We ran rev-vdW-DF2 on CH3C(O)2CHC(CH3)O/Rh(100) and found that its shortest interfacial C–Rh bond, adsorbate C to surface Rh is 2.11 Å, its shortest interfacial O–Rh bond, adsorbate O to surface Rh is 1.98 Å, its longest intra-adsorbate C-C bond length is 1.54 Å and its largest C-O bond length inside the adsorbate is 1.46 Å.